Task: estimate the DFT (r2SCAN) result for LiCeCuP2 (space group P3m1).
Answer: cell volume per atom 18.1 Å^3/atom

Q: What does DFT (r2SCAN) give for Tl₂AgFeF₆ (space group Fm3̄m, #225)?
A: The magnetization M is 0.00 μB/atom.

Task: estimate the an optimally tuned hybrid (PBE-based, with a spin-orbit correction) result for anti-K2NiF4-type Ba₄As₂O.
Answer: theoretical difference between the minimum direct gap and the fundamental gap with the optimally tuned hybrid functional 0.00 eV

Q: What does r2SCAN+rVV10 give for Sr₂MgP₂ (space group Cmc2₁, #36)?
A: The E_f is -1.24 eV per atom.

Q: What does r2SCAN+U give for Cu₃Fe₄ScO₁₂ (space group Im3̄, #204)?
A: The cell volume per atom is 9.8 Å^3/atom.

Q: What does r2SCAN+rVV10 give for Na₂BiSbSe₄ (space group P2/m, #10)?
A: The magnetization M is 0.00 μB/atom.

Task: estimate the DFT (r2SCAN) result for VCrRh6 (space group Pmmn).
Answer: largest atomic magnetic moment 2.58 Bohr magnetons, saturation magnetisation μ_0M_s 0.00 T, magnitude of the spin polarisation of the Fermi-level density of states 0.0 % and lowest energy among non-FM spin configurations, referenced to FM -68 meV per magnetic atom

Task: estimate the DFT (r2SCAN) result for HgTiO₃ (space group R3c, #161).
Answer: E_f -2.10 eV per atom

Q: What does r2SCANh give for LiBeB₃N₄ (space group R3m, #160)?
A: The magnetization M is 0.00 μB/atom.

Task: estimate the DFT (PBE) result for Tl2LaBr5 (space group Pbam).
Answer: cell volume per atom 37.4 Å^3/atom

Task: estimate the DFT (PBE) result for NaVN₂ (space group R3̄m, #166).
Answer: ρ_calc 4.07 g/cm3, decomposition energy ΔE_d (compound minus competing phases) 184 meV per atom, atomisation energy per atom 4.80 eV per atom and DOS at E_F 0.02 per eV per atom

Task: estimate the DFT (r2SCAN) result for CaMn₂F₆ (space group C2/c, #15).
Answer: cell volume per atom 12.1 Å^3/atom